Calculated properties

RPBE gives N on Se's site next to N on Se's site in 2H-WSe2 (space group P63/mmc) (2H polytype, at the measured lattice, charge 0, Cs symmetry) a mean distance from N to 3 W neighbours (for the other of the defect's two N) of 2.022 Å and a mean distance from N to 3 W neighbours (for one of the defect's two N) of 2.022 Å.